Simulation summary

[r2SCAN] BN [F-43m], N on B's site, charge 0, C3v symmetry, atom: the defect's N, with 3 N as neighbours: highest local vibrational mode (LVM) frequency with only this atom allowed to move = 981 cm-1, Einstein-oscillator wavenumber ν̃_E for one atom vibrating along its second-stiffest axis in an otherwise rigid lattice = 972 cm-1, ν̃_E (softest axis, all other atoms fixed) = 513 cm-1
[r2SCAN] wurtzite GaN [P63mc], O on N's site next to interstitial F, charge 0, Cs symmetry, atom: the defect's O, with 3 Ga and 1 F as neighbours: highest local vibrational mode (LVM) frequency with only this atom allowed to move = 667 cm-1, Einstein-oscillator wavenumber ν̃_E for one atom vibrating along its second-stiffest axis in an otherwise rigid lattice = 432 cm-1, ν̃_E (softest axis, all other atoms fixed) = 304 cm-1
[r2SCAN] ordered Hf₀.₅Zr₀.₅O₂ [Pc], Si–vacancy complex (Si_Hf–v_O), polar orthorhombic phase, Hf and Zr in alternate (001) planes, charge 0, at a 3-fold site of O, C1 symmetry, atom: the defect's Si, with 3 O and 1 Hf as neighbours (remark: the structure may be metastable in r2SCAN): highest local vibrational mode (LVM) frequency with only this atom allowed to move = 512 cm-1, Einstein-oscillator wavenumber ν̃_E for one atom vibrating along its second-stiffest axis in an otherwise rigid lattice = 488 cm-1, ν̃_E (softest axis, all other atoms fixed) = 336 cm-1
[r2SCAN] hexagonal La2O3 [P-3m1], Ge on La's site next to interstitial O, charge -1, C1 but nearly Cs symmetry, atom: the defect's O, with 1 Ge, 3 La and 7 O as neighbours (remark: the structure may be metastable in r2SCAN; the structure changed as it relaxed): highest local vibrational mode (LVM) frequency with only this atom allowed to move = 720 cm-1, Einstein-oscillator wavenumber ν̃_E for one atom vibrating along its second-stiffest axis in an otherwise rigid lattice = 372 cm-1, ν̃_E (softest axis, all other atoms fixed) = 332 cm-1